Calculated properties

Calculations on tetragonal Sn2Na (I4/mmm, No. 139) (keeping the NaIn2 lattice) with GGA-PBEsol yield a density of states within about 0.2 eV of the Fermi level of 0.500 states/eV per atom and a mean Fermi velocity of 9.044 10⁵ m/s.

Calculations on rhombohedral V3S2 (R32, No. 155) (keeping the Ni3S2 lattice) with GGA-PBE yield a density of states within about 0.2 eV of the Fermi level of 1.038 states/eV per atom, a Drude plasma energy (mean over directions) of 3.202 eV, a Drude plasma energy (in the basal plane) of 2.808 eV, a Drude plasma energy (along c) of 3.872 eV, a resistivity times mean free path, ρλ (mean over directions) of 11.23 10⁻¹⁶ Ω m² and a resistivity times mean free path, ρλ (in the basal plane) of 14.43 10⁻¹⁶ Ω m².

Calculations on PtNi3Si4 (Pm) (+1% biaxial strain in the (001) plane, other dimensions held) with GGA-PBE yield a density of states within about 0.2 eV of the Fermi level of 0.311 states/eV per atom, an energy relative to the unstrained cell of 3.183 meV/atom and a mean in-plane stress, positive in tension of 3.780 GPa.

With r²SCAN, we obtain for LiIn (Pm-3m) (remark: doubtful) a density of states within about 0.2 eV of the Fermi level of 0.284 states/eV per atom and a mean Fermi velocity of 12.86 10⁵ m/s.

Calculations on orthorhombic AuPt3 (Cmmm, No. 65) with r²SCAN yield a density of states within about 0.2 eV of the Fermi level of 1.084 states/eV per atom.

With LAK, we obtain for platinum a density of states within about 0.2 eV of the Fermi level of 1.873 states/eV per atom, a mean Fermi velocity of 3.996 10⁵ m/s, a shear modulus (Hill average) of 31.94 GPa, a Young's modulus (Hill average) of 91.13 GPa, an elastic constant C11 of 246.4 GPa and an elastic constant C12 of 188.2 GPa. When Pt (Fm-3m) is measured, the shear modulus is 62 GPa, the Young's modulus is 168 GPa (293 K), the C11 is 346.7 GPa (fcc, 298 K) and the C12 is 250.7 GPa (cubic, single crystal).

With GGA-PBEsol, we obtain for OsCoNiSi6 (P3m1) a density of states within about 0.2 eV of the Fermi level of 0.356 states/eV per atom.

Calculations on monoclinic SnGe (Cm, No. 8) (-0.5% equibiaxial strain in (001)) with r²SCAN yield a density of states within about 0.2 eV of the Fermi level of 0.392 states/eV per atom.